Simulation summary

With DFT (r2SCAN), we obtain for an O atom (neighbours Zn at 1.91 Å (which has 4 O), Zn at 1.98 Å (4 O), In at 2.10 Å (4 O); 1.74 Å from the defect) at an O vacancy (charge +2; the missing O was bonded to 2 In and 2 Zn; nearest metals In at 2.2 Å, Zn at 2.2 Å, Zn at 2.2 Å, In at 2.3 Å and Zn at 3.6 Å) in amorphous mixed oxide of indium, gallium and zinc in the atomic proportions 5:1:6 (remark: such values missed their lab check; a learned potential made the glass; includes a lasting rearrangement of the glass) a nuclear quadrupole coupling constant C_Q of ¹⁷O of 4.99 MHz and an electric-field-gradient (EFG) asymmetry η of 0.51.

With r2SCAN + a Boltzmann size-effect model, we obtain for Cr3Si-type Mo3Si ((001) top surface, current along [100], single crystal with fully diffuse surfaces) (remark: not checked against measurements; its bulk resistivity comes from a calculation that missed its lab check) a thin-film resistivity at 295 K and 5 nm thickness of 23.2 micro-ohm cm, a thin-film resistivity at 295 K and 10 nm thickness of 18.0 micro-ohm cm and a thin-film resistivity at 295 K and 20 nm thickness of 15.3 micro-ohm cm.